DFT results

intermetallic RhCo2Ir6 (Immm)
functional: PBEsol
remark: doubtful
magnetic moment: 0.13 μB/atom

lithium zinc orthophosphate (I-4), Ge_P defect, 1 out of 5
functional: r²SCAN
lattice constant a: 4.710 Å
lattice constant c: 7.601 Å
mean distance from the doped site to its 4 nearest neighbours: 1.752 Å
change in volume per atom: 2.381 %

B35 iron monogermanide, Re_Ge defect (site 2 of 2), 1 out of 18
functional: r²SCAN
remark: doubtful: it includes the strain energy of another functional's geometry
substitution energy: 1.73 eV

SnPbO3 (tin lead oxide) (R-3)
functional: HSE06
remark: doubtful: it includes the strain energy of another functional's geometry
formation energy: -1.43 eV/atom

ZrTi2Nb2N5 (zirconium titanium niobium nitride) (I4mm), As_N defect (next to 5 Ti and 1 Zr), 1 out of 25
functional: optPBE-vdW
density of states within about 0.4 eV of the Fermi level: 0.370 states/eV per atom

intermetallic Sr2MgIn7 (P-4m2), Zn_In defect (site 2 of 5), 1 out of 28
functional: r²SCAN
density of states within about 0.4 eV of the Fermi level: 0.265 states/eV per atom

TaNiSi (P-62m), (10-10) surface, 21.2 Å film
functional: HSE06
density of states within about 0.2 eV of the Fermi level: 0.394 states/eV per atom

intermetallic Y2Pd5Cu5 (Pmmm), Pt_Pd defect (next to 4 Cu, 5 Pd and 3 Y), 1 out of 10
functional: r²SCAN
lattice constant a: 4.320 Å
lattice constant b: 5.001 Å
lattice constant c: 8.927 Å
mean distance from the doped site to its 12 nearest neighbours: 2.788 Å
change in volume per atom: 0.164 %